Sn6S3Te2Se (Cm) was studied in GGA-PBEsol, where its mean interatomic distance between tellurium and its 6 nearest neighbouring atoms equals 3.105 Å and its mean interatomic distance between selenium and its 6 nearest neighbouring atoms equals 3.004 Å. SnPbTeSe (P2_1/m) was studied in r²SCAN, where its mean interatomic distance between tellurium and its 6 nearest neighbouring atoms equals 3.209 Å. Within r2SCAN+D3(BJ), TeSePtS6 (Cm) is found to have a mean interatomic distance between tellurium and its 6 nearest neighbouring atoms of 2.675 Å and a mean interatomic distance between selenium and its 6 nearest neighbouring atoms of 2.548 Å. ordered La3P2Te0.5Se0.5 (C2/m) was studied in r²SCAN, where its mean interatomic distance between tellurium and its 6 nearest neighbouring atoms equals 3.199 Å and its mean interatomic distance between selenium and its 6 nearest neighbouring atoms equals 3.109 Å. Within r²SCAN, PbSrBa2Te2S2 (P2/m) is found to have a mean interatomic distance between tellurium and its 6 nearest neighbouring atoms of 3.285 Å and a mean interatomic distance between sulfur and its 6 nearest neighbouring atoms of 3.284 Å. Within r²SCAN, SrCa3TeS3 (Amm2) is found to have a mean interatomic distance between tellurium and its 6 nearest neighbouring atoms of 3.083 Å. Within r²SCAN, KRbLaYTe4 (P2/m) is found to have a mean interatomic distance between tellurium and its 6 nearest neighbouring atoms of 3.403 Å. Within r²SCAN, ordered BaYAgS2Te0.5Se0.5 (Amm2) is found to have a mean interatomic distance between tellurium and its 6 nearest neighbouring atoms of 3.074 Å. Within r²SCAN, ordered BaLaTe1.5S0.5 (Cm) is found to have a mean interatomic distance between tellurium and its 6 nearest neighbouring atoms of 3.357 Å and a mean interatomic distance between sulfur and its 6 nearest neighbouring atoms of 3.142 Å. Sr6Te5Se (C2/m) was studied in r²SCAN, where its mean interatomic distance between tellurium and its 6 nearest neighbouring atoms equals 3.338 Å. Within r²SCAN, YLaRbKTe3S (Pm) is found to have a mean interatomic distance between tellurium and its 6 nearest neighbouring atoms of 3.358 Å and a mean interatomic distance between sulfur and its 6 nearest neighbouring atoms of 3.277 Å.